At the r²SCAN on r²SCAN+rVV10 geometries level, a free-standing (001) film of 6 cation layers cut from monoclinic (P21/c) ZrO2 (2×1 cell, bare, doped with 1 Hf for Zr per 54 Å² cell, dopants in the outermost cation layer) (remark: not checked against measurements) shows a solution energy (taking up monoclinic HfO2 and giving off monoclinic ZrO2) of 0.076 eV per Hf and a change on doping in the vacuum-level step (face near the dopants minus far face) of 0.04 eV.